Calculated properties

formula; space group; system; functional; remark; result
TiCl₂; R3m; -; DFT (LDA); doubtful; hole conductivity effective mass (directional harmonic mean) 0.894 m₀
Zn2WO4; C2/c; -; DFT-r2SCAN; -; hole conductivity effective mass (directional harmonic mean) 0.515 m₀
Na₉Ta₂VTe₁₂; P3m1; -; r2SCAN+D3(BJ)-ATM; -; hole conductivity effective mass (directional harmonic mean) 0.425 m₀
moganite (SiO₂); C2/c; -; DFT-r2SCAN; -; hole conductivity effective mass (directional harmonic mean) 2.940 m₀
Bi₂SSe₂; R3m; ultrathin sheet, 2 layers; rVV10; -; hole conductivity effective mass (directional harmonic mean) 0.730 m₀
Hf₄ZrS₅Se₅; Cm; -; mBEEF; -; hole conductivity effective mass (directional harmonic mean) 0.340 m₀
RbSrCl₃; Pnma; -; DFT-PBEsol; doubtful; hole conductivity effective mass (directional harmonic mean) 1.550 m₀
CsRbIn2O2; Cm; -; TASK; -; hole conductivity effective mass (directional harmonic mean) 1.434 m₀
SrThBr₆; Pmma; ultrathin sheet, 2 layers; rVV10; -; hole conductivity effective mass (directional harmonic mean) 1.085 m₀
Zr₂N₂AtI; C2/c; -; r2SCAN+D3(BJ); -; "hole conductivity effective mass (directional harmonic mean) 0.362 m₀; E_mix (ref. ZrNAt and ZrNI, both Pmmn) -0.510 meV/atom"
InAl₃SbAs₃; P1; -; DFT-r2SCAN; -; "hole conductivity effective mass (directional harmonic mean) 0.219 m₀; E_mix (ref. InAl₃Sb₄ and InAl₃As₄, both Cm) 22.55 meV/atom"
SnGeS₂Se₂; P2₁/m; ultrathin sheet, 1 layer; DFT-r2SCAN; -; hole conductivity effective mass (directional harmonic mean) 0.528 m₀